RPBE//r2SCAN+rVV10 gives the etch step (*CH2)(*O)2SiF + H(g) → (*O)2SiHF + *CH2• (H• breaking the Si-C back bond, from the Si side; CH2 in place of one of the site's O neighbours) on hydroxylated low-cristobalite SiO2(101) with 4.9 non-geminal silanols per nm² (lateral cell area of 1.63 nm²) (remark: not checked against measurements) an adsorption energy before reaction (negative if bound) of 0.06 eV and a reaction energy (from the separated reactants to the product) of 0.72 eV.
HSE06-D3(BJ)//r2SCAN+rVV10 predicts that the reaction B2H6(g) → BH3* + BH3(g) (dissociative adsorption) at two neighbouring atoms of a step's edge (bare Si and bare Si) on otherwise H-covered Si(001)-2×1 with unrebonded SB steps (4.73 nm² cell) (remark: not checked against measurements) has an adsorption energy before reaction (negative if bound) of -0.29 eV and a reaction energy (from the separated reactants to the separated products) of 1.04 eV.